## W at the Σ11 (332)[11̄0] symmetric tilt grain boundary in bcc Mo, one solute atom per 0.93 nm²
r²SCAN results
remark: only its sign was checked against measurements
Rice-Wang change in the work of separation per solute atom (negative if embrittling) (solute at its most stable site on either fracture surface): 0.00 eV
change in the work of separation per area (solute at its most stable site on either fracture surface): 0.00 J/m²

## Au solute atom at the [001] symmetric tilt Σ5 (210) grain boundary in face-centred cubic Cu, one solute atom per 0.86 nm²
RPBE results
remark: only its sign in r2SCAN was checked against measurements
Rice-Wang change in the work of separation per solute atom (negative if embrittling) (solute at its most stable site on either fracture surface): -0.15 eV